Calculated properties

SevenNet-0 (machine-learned potential) gives Ag2CuSn in P3m1 an incompressibility of 81 GPa.

SevenNet-0+D3(BJ) (machine-learned potential) predicts that Ga4SnSiO10 in Amm2 has an incompressibility of 182 GPa.